fluorinated ZnO(10-10) surface of wurtzite, 11.9 F per nm², surface Zn atom (bonded to F and 2 O, and to Cl of the adsorbate; 1.0 Å below the adsorbate-free surface's top heavy atom) beside reacted BCl3 (split into BCl2 (on O) and Cl (on Zn)), surface coverage 0.75 nm⁻² by r2SCAN+rVV10 (remark: the surface is metastable, as it has a lower form; other products may be lower) → r(Zn-F) 1.92 Å, d_min(Zn–O) 2.02 Å, largest bond length d(Zn–O) 2.11 Å, substrate–adsorbate bond distance d(Zn–Cl) 2.22 Å